DFT results

transition-state theory on ωB97M-V//r2SCAN+rVV10 gives the reaction O-H* + Ru(EtCp)2 → O-Ru(EtCp)* + EtCpH (Ru(EtCp)2 = bis(ethylcyclopentadienyl)ruthenium) on methyl-terminated amorphous SiO2 with residual OH (2.8 Si-CH3 and 1.4 OH per nm²), a model of SiOCH (supercell area 1.45 nm², p_gas = 10 Pa) (remark: not checked against measurements; one patch of a glass that a learned potential made; the slab may have a lower form) an Arrhenius activation energy for product desorption into the gas phase at 250 °C of 1.46 eV and a common logarithm of k_des in s⁻¹ for the volatile product at 250 °C of 5.2.